We ran transition-state theory on r2SCAN+rVV10 (no better than guessing on published processes) on the initial uptake of HfCl4 after the inhibitor C6H6 (100 Pa; a layer with a one-molecule gap in each cell wherever it stays) on clean (0001) surface of ruthenium in comparison with amorphous HfO2 bearing 6.7 OH per square nanometer (precursor at 10 Pa) (remark: this method missed its lab check on sticking probabilities; first steps on ideal surfaces, not a film's selectivity; one patch of a glass that a learned potential made; this approach missed its lab check on selectivity; uptake on HfO2 may be too high; uptake on Ru(0001) may be too high) and found that its log10 of the ratio of the uptake rate on Ru(0001) to that on HfO2 at 150 °C is 0.0 and its log10 of the ratio of the uptake rate on Ru(0001) to that on HfO2 at 250 °C is 0.0.